DFT results

[DFT (PBEsol)] zinc-blende InP [F-43m], Co on In's site, charge -1, 3 unpaired electrons: distance from Co to P (the 4 nearest P) = 2.26 Å, stretching force constant between Co and P (the 4 nearest P) = 5.1 eV/Å²
[DFT (PBEsol)] B3 AlP, aluminum-site cobalt (CoAl), -1 charge state with 3 unpaired e⁻: distance from Co to P (the 4 nearest P) = 2.25 Å, stretching force constant between Co and P (the 4 nearest P) = 5.9 eV/Å²
[DFT (PBEsol)] zinc-blende BP [#216], boron-site cobalt (CoB), q = +1, 1 unpaired spin (remark: rough, as its spin state depends on the k-points): distance from Co to P (the 3 nearest P) = 2.10 Å, stretching force constant between Co and P (the 3 nearest P) = 12.8 eV/Å², distance from Co to P (the 4th nearest P) = 2.10 Å, stretching force constant between Co and P (the 4th nearest P) = 13.6 eV/Å²